Simulation summary

crystal & method & remark & result \\
\hline
cubic CoAl$_{2}$O$_{4}$(111) contacted by WC-type MoP(0001) & r²SCAN+rVV10 with HSE06 band edges & this method failed a lab check: a barrier's change between two metals on one substrate & electron barrier height 3.05 eV; hole barrier height 2.03 eV \\
Al$_{2}$O$_{3}$ with a CoSr metal gate & r²SCAN & a learned potential made the glass & workfunction of the detached gate metal 2.59 eV; unrelaxed work of separation 2.19 J m-2 \\
ZrO$_{2}$ with a Ga$_{3}$Ir metal gate & r²SCAN & a learned potential made the glass; this method failed a lab check: effective work function on HfO₂ & effective workfunction Φ$_{eff}$ 3.78 eV \\
Pnma Co2Si(101) on Ia-3 Tm2O3(110) & r²SCAN+rVV10 & this method failed a lab check: work of separation & W$_{sep}$ 1.87 J m-2 \\